Calculated properties

- ordered Ga0.75Al0.25As (I-42m): r2SCAN+rVV10 E_f -0.48 eV atom⁻¹
- La-Tl compound La4Tl3 (I4/mmm): r2SCAN E_f -0.46 eV atom⁻¹
- Y2S3 (yttrium sulfide) (C2/m): r2SCAN E_f -2.37 eV atom⁻¹; vs lab value: Y2S3 (P21/m): formation enthalpy -1180 kJ/mol, or -2.446 eV/atom (298 K)
- HfZr2O6 (hafnium zirconium oxide) (Imma): r2SCAN E_f -3.72 eV atom⁻¹
- Ac2O4 (C2/m): r2SCAN E_f -2.98 eV atom⁻¹
- Ti-Sn compound TiSn (P6_3/mmc): r2SCAN E_f -0.15 eV atom⁻¹
- ordered Gd2W2.25Mo0.75O12 (R3): HSE06 E_f -2.64 eV atom⁻¹
- V2SiO4 (Pmma): r2SCAN+U E_f -2.59 eV atom⁻¹
- Ca2SnO4 (calcium tin oxide) (Pbam): r2SCAN+rVV10 E_f -2.81 eV atom⁻¹
- TaVO4 (I41md): r2SCAN+U E_f -2.94 eV atom⁻¹
- LiTaSe2 (R3m): r2SCAN+rVV10 E_f -1.14 eV atom⁻¹
- ThPo2Te3 (Cmcm): r2SCAN+D4 E_f -0.61 eV atom⁻¹